First-principles data

optB88-vdW gives CdPbAsSb (space group Cc, monoclinic) a density of states N(E) averaged over approximately EF ± 0.2 eV of 0.117 states/eV per atom. DFT (PBEsol) predicts that CoAl4 (space group R-3m) has a density of states N(E) averaged over approximately EF ± 0.2 eV of 0.485 states/eV per atom, a spin polarization P close to the Fermi level of -15.76 %, a Voigt–Reuss–Hill shear modulus of 53.50 GPa, an isotropic Young's modulus in the Voigt–Reuss–Hill (VRH) scheme of 137.0 GPa, an elastic stiffness constant C11 of 173.4 GPa and an elastic stiffness constant C12 of 59.62 GPa.